| Crystal | Symmetry | System | Theory | Result |
|---|---|---|---|---|
| (100)-oriented BaClBr surface | #129 | 4.9 Å film | SCAN | calculated band gap 5.83 eV |
| ordered Al0.5In0.5GaS3 | #146 | - | PET-OMAD-S (machine-learned potential) | volume 18.7 Å³ per atom |